Calculated properties

Task: estimate the LDA result for Ir2RuW3 in P4/mmm, No. 123.
Answer: D(E) averaged from about 0.2 eV below to about 0.2 eV above EF 0.661 states/eV per atom

Task: estimate the r²SCAN+SOC result for the (101) facet of Au5La4Ca in P4/mmm, No. 123 (10.8 Å thick).
Answer: vacuum work function 3.3 eV

Q: What does PBEsol give for an In_{Al} center (next to 3 P and 1 Si) in AlSiP in P3m1, No. 156 (1/18 substitution)?
A: The substitution energy is 0.7 eV.

Task: estimate the MS-PBEl result for HfPt9Zn2 in P4/mmm.
Answer: D(E) averaged from about 0.4 eV below to about 0.4 eV above EF 0.643 states/eV per atom

Q: What does HSEsol+SOC give for the (110) surface of Nb5In in P4/mmm (9.6 Å film)?
A: The computed bandgap energy is 0.0 eV.

Q: What does SCAN+rVV10 give for a Zn_{Nb} center in NbInO4 in P2/c, No. 13 (1/4 substitution) (remark: doubtful: it includes the strain energy of another functional's geometry)?
A: The substitution energy is 11.0 eV.

Task: estimate the SevenNet-0 (machine-learned potential) result for Li3NbO4 in Pmn21.
Answer: enthalpy of formation -2.4 eV atom⁻¹

Q: What does r2SCAN give for the (11-20) facet of AlInNSb in P3m1, No. 156 (5.8 Å thick)?
A: The E_vac − E_VBM is 4.9 eV.

Q: What does BLYP give for a Si_{N} center (6-fold site) in TiCaN2 in Pmmn, No. 59 (1/16 substitution) (remark: doubtful)?
A: The total spin magnetic moment of the cell is 0.333 μB and the largest local magnetic moment (spin contribution) is 0.179 μB.

Task: estimate the r2SCAN result for a two-dimensional (2D) nanosheet of C3NH5Br.
Answer: computed largest eigenvalue gap in the neighborhood of the Fermi level 4.154 eV and computed highest occupied to lowest unoccupied eigenvalue gap 4.154 eV

Task: estimate the PBEsol result for a (100) film of ScMnSi (about 8 Å thick (on the ordered crystal's own axes), with Cr for the outermost Mn).
Answer: D(E) averaged from about 0.2 eV below to about 0.2 eV above EF 0.873 states/eV per atom, DOS spin polarization near EF 6.89 % and largest local magnetic moment (spin contribution) 2.386 μB

Task: estimate the r²SCAN+D3(BJ) result for the (110) surface of CdPo in F-43m (14.2 Å film) (remark: doubtful: it includes the strain energy of another functional's geometry).
Answer: specific surface energy 0.3 J/m2

Q: What does rVV10 give for a sheet of Cu2SnBr6 in R-3 (2 layers)?
A: The cleavage energy is 0.3 J/m2.

Task: estimate the evGW0@PBEsol result for a Se_{Te} center (8-fold site) in SrTe2 in Pnma, No. 62 (12.5% Se-doped).
Answer: computed largest eigenvalue gap in the neighborhood of the Fermi level 0.825 eV and computed highest occupied to lowest unoccupied eigenvalue gap 0.825 eV

Task: estimate the r2SCAN result for the (110) facet of ordered PbS0.6Se0.4 in I4/mmm, No. 139 (12.0 Å thick).
Answer: conduction band minimum below the vacuum level 3.0 eV

Task: estimate the r2SCAN result for a Pb_{In} center in InCuLa in P31m, No. 157 (1/9 substitution).
Answer: D(E) averaged from about 0.4 eV below to about 0.4 eV above EF 0.597 states/eV per atom

Task: estimate the r2SCAN result for Ge substituting for Sb (4-fold site) in Ca2IrNi4Sb3 in C222 (1 in 9).
Answer: substitution energy 0.1 eV

Q: What does WC give for the (11-20) facet of Mo2C in R-3m, No. 166 (10.4 Å thick)?
A: The D(E) averaged from about 0.2 eV below to about 0.2 eV above EF is 0.877 states/eV per atom.

Task: estimate the PBEsol result for Pb2CN2BrCl in Cm.
Answer: one-third of the trace of the high-frequency dielectric tensor 5.616 and isotropically averaged refractive index n(λ → ∞) 2.370

Task: estimate the HSE06 result for I substituting for Te in AgInSeTe in R3m (1 in 7).
Answer: substitution energy -0.5 eV

Task: estimate the r2SCAN result for a (101)-oriented film of Fe8N (approx. thickness 8 Å, Co instead of the outermost Fe).
Answer: vacuum work function 4.9 eV

Q: What does r²SCAN+SOC give for the (001) facet of MoZr2Ge6 in C222, No. 21 (13.7 Å thick)?
A: The vacuum work function is 3.6 eV.

Q: What does r²SCAN+D3(BJ) give for the (001) facet of AgPt5Mg6 in P2/m, No. 10 (6.8 Å thick)?
A: The specific surface energy is 1.6 J/m2.

Task: estimate the HISS+SOC result for Ca2PbI6 in P-31m.
Answer: computed bandgap energy 3.4 eV

Q: What does SevenNet-l3i5 (machine-learned potential) give for CrMn2CGe in I4/mcm, No. 140?
A: The volume per atom is 11 Å3/atom.

Task: estimate the r2SCAN result for a V_{Se}⁰ center (site 5 of 6) in ordered Cd0.875Zn0.125S0.25Se0.75 in Pm, No. 6 (32-atom host supercell, chemical potentials taken from the elemental phases).
Answer: E_f 3.1 eV

Task: estimate the HSE06 result for the (101) facet of Ga2Te5 in I4/m, No. 87 (20.6 Å thick).
Answer: conduction band minimum below the vacuum level 4.0 eV

Q: What does HSE06+D3(BJ) give for a S_{Pt}⁰ center (site 2 of 2) in Pt2SnHfS8 in P1, No. 1 (24-atom host supercell, chemical potentials taken from the elemental phases) (remark: doubtful: it includes the strain energy of another functional's geometry)?
A: The E_f is 3.1 eV.

Q: What does HISS give for a Ta_{Sn} center (3-fold site) in Sn3O4 in P21/c, No. 14 (1/12 substitution) (remark: doubtful: differences from other cells or methods may come from unequal k-meshes, smearings or other settings)?
A: The largest local magnetic moment (spin contribution) is 0.265 μB.

Q: What does r²SCAN+D3(BJ) give for a La_{Ti} center in 1T-TiS2 in P-3m1, No. 164 (1/9 substitution)?
A: The lattice parameter along the a axis is 3.489 angstrom, the avg. dopant–NN distance (6 neighbors) is 2.861 angstrom and the ΔV/V (per-atom volumes) is 3.262 %.

Q: What does PBEsol give for the (110) facet of Fe4Mo in I4/m, No. 87 (18.0 Å thick)?
A: The D(E) averaged from about 0.2 eV below to about 0.2 eV above EF is 0.815 states/eV per atom, the DOS spin polarization near EF is -3.76 % and the largest local magnetic moment (spin contribution) is 2.559 μB.

Task: estimate the r2SCAN result for a Zn_{Ag} center in AuAgTe in C2/m, No. 12 (1/8 substitution) (remark: doubtful: it relaxed to a cell whose proportions differ from the given one's by over 8%).
Answer: D(E) averaged from about 0.4 eV below to about 0.4 eV above EF 0.097 states/eV per atom